{"compound": "Ag2In4Ni2Bi3Sb", "space_group": "C2", "method": "BEEF-vdW", "density of states within about 0.4 eV of the Fermi level [states/eV per atom]": 0.519}
{"compound": "TaW4 intermetallic", "space_group": "P-1", "method": "OFR2", "density of states within about 0.4 eV of the Fermi level [states/eV per atom]": 0.395}
{"compound": "strontium magnesium platinum silicide SrMgPtSi2", "space_group": "F222", "method": "r²SCAN", "density of states within about 0.4 eV of the Fermi level [states/eV per atom]": 0.329, "highest zone-centre vibration of the computed cell [cm⁻¹]": 392.1}
{"compound": "Nb4Pt", "space_group": "C2/m", "method": "r2SCAN+SOC", "density of states within about 0.4 eV of the Fermi level [states/eV per atom]": 0.815}
{"compound": "VWMo2S6Se2", "space_group": "P1", "method": "rVV10", "density of states within about 0.4 eV of the Fermi level [states/eV per atom]": 0.386, "shear modulus (Hill average) [GPa]": 32.94, "Young's modulus (Hill average) [GPa]": 82.45, "highest zone-centre vibration of the computed cell [cm⁻¹]": 392.4, "energy of mixing from WMoS3Se and VMoS3Se in the Cm structure [meV/atom]": -0.276, "Poisson's ratio (Hill average)": 0.252}
{"compound": "ZrScRh10 intermetallic", "space_group": "C2/m", "system": "uniaxially strained by -0.75% along [100]", "method": "r²SCAN", "density of states within about 0.4 eV of the Fermi level [states/eV per atom]": 1.072, "energy relative to the unstrained cell [meV/atom]": 0.523, "uniaxial stress, positive in tension [GPa]": -1.648}
{"compound": "hafnium nickel silicide HfNi2Si2", "space_group": "Fmmm", "method": "WC", "density of states within about 0.4 eV of the Fermi level [states/eV per atom]": 0.561}
{"compound": "nickel gallium germanide NiGaGe", "space_group": "P4/nmm", "method": "WC", "density of states within about 0.4 eV of the Fermi level [states/eV per atom]": 0.382}
{"compound": "RuAl2", "space_group": "P4/mmm", "method": "DFT-LDA", "density of states within about 0.4 eV of the Fermi level [states/eV per atom]": 0.402, "highest zone-centre vibration of the computed cell [cm⁻¹]": 418.5}
{"compound": "Co6Zn3SnPb2", "space_group": "Immm", "method": "r²SCAN", "density of states within about 0.4 eV of the Fermi level [states/eV per atom]": 0.728, "spin polarisation near the Fermi level [%]": -33.22, "highest zone-centre vibration of the computed cell [cm⁻¹]": 223.1, "largest spin moment on one atom [μB]": 0.855, "energy of mixing from Co2ZnSn and Co2ZnPb in the Fm-3m structure [meV/atom]": 1.277}
{"compound": "MgScCo2Ni2", "space_group": "Imm2", "method": "HSE", "density of states within about 0.4 eV of the Fermi level [states/eV per atom]": 0.325, "spin polarisation near the Fermi level [%]": 19.07, "highest zone-centre vibration of the computed cell [cm⁻¹]": 327.3, "largest spin moment on one atom [μB]": 2.032}
{"compound": "strontium magnesium gold silicide SrMgAuSi2", "space_group": "F222", "method": "BLYP", "density of states within about 0.4 eV of the Fermi level [states/eV per atom]": 0.241}
{"compound": "HfSnTe3S", "space_group": "P-1", "method": "r²SCAN", "density of states within about 0.4 eV of the Fermi level [states/eV per atom]": 0.369}
{"compound": "Ti3RuAl2", "space_group": "P4/mmm", "method": "optB86b-vdW", "density of states within about 0.4 eV of the Fermi level [states/eV per atom]": 0.966}
{"compound": "ReB2", "space_group": "P63/mmc", "method": "HISS", "density of states within about 0.4 eV of the Fermi level [states/eV per atom]": 0.289}
{"compound": "BaCaSr2Au8 intermetallic", "space_group": "C2/m", "method": "HISS", "density of states within about 0.4 eV of the Fermi level [states/eV per atom]": 0.291}
{"compound": "Sb", "space_group": "P4/mmm", "method": "DFT-LDA", "density of states within about 0.4 eV of the Fermi level [states/eV per atom]": 0.480, "highest zone-centre vibration of the computed cell [cm⁻¹]": 111.7}
{"compound": "YRh2Al2 intermetallic", "space_group": "Fmmm", "method": "HISS", "density of states within about 0.4 eV of the Fermi level [states/eV per atom]": 0.364, "highest zone-centre vibration of the computed cell [cm⁻¹]": 387.3}
{"compound": "CuPb2As3", "space_group": "Cc", "system": "+3% biaxial strain in the (010) plane", "method": "HSE", "density of states within about 0.4 eV of the Fermi level [states/eV per atom]": 0.149, "mean in-plane stress, positive in tension [GPa]": 2.861}
{"compound": "Nb8NiRu3", "space_group": "C2/m", "method": "HSE", "density of states within about 0.4 eV of the Fermi level [states/eV per atom]": 0.626}
{"compound": "lutetium scandium boride Lu3ScB8", "space_group": "P6/mmm", "system": "+2% biaxial strain in (11-20), no Poisson relaxation", "method": "r2SCAN+SOC", "density of states within about 0.4 eV of the Fermi level [states/eV per atom]": 0.271, "energy relative to the unstrained cell [meV/atom]": 12.71, "mean in-plane stress, positive in tension [GPa]": 8.935}
{"compound": "TiVMoCo", "space_group": "Imm2", "method": "HSEsol", "density of states within about 0.4 eV of the Fermi level [states/eV per atom]": 0.400}
{"compound": "LaMn2Ge2N", "space_group": "Cmmm", "system": "biaxial ε∥ = -1%, (001) plane", "method": "GGA-PBEsol", "density of states within about 0.4 eV of the Fermi level [states/eV per atom]": 0.691, "highest zone-centre vibration of the computed cell [cm⁻¹]": 576.1, "largest spin moment on one atom [μB]": 1.979, "energy relative to the unstrained cell [meV/atom]": 2.495, "mean in-plane stress, positive in tension [GPa]": -2.750}
{"compound": "SrHfPt2 intermetallic", "space_group": "Cmmm", "method": "r²SCAN", "density of states within about 0.4 eV of the Fermi level [states/eV per atom]": 0.519}